DFT results

a-SiO2 slab with 4.1 surface OH per nm², reaction O-H* + AlMe2(OiPr) → O-AlMe2* + iPrOH (AlMe2(OiPr) = isopropoxodimethylaluminium) at a full inhibitor layer of (dimethylamino)trimethylsilane (bound by SiMe3(NMe2) + H* → SiC3H9* + C2H7N; 2.8 per nm²), less one molecule per cell,, cell footprint 1.45 nm², gas pressure set to 10 Pa by transition-state theory on optB88-vdW//r2SCAN+rVV10 (remark: not checked against measurements; from a constrained structure, not a true saddle; one patch of a glass that a learned potential made; the slab has a lower form; the true top may be higher; with estimated vibrations) => Arrhenius activation energy of the reaction from the adsorbed state (250 °C) 0.39 eV, log10 of the rate constant of the reaction from the adsorbed state in s⁻¹ (250 °C) 9.3, log10 of the reverse rate constant in s⁻¹ (250 °C) 6.2, log10 of the reaction probability per collision (250 °C) -0.1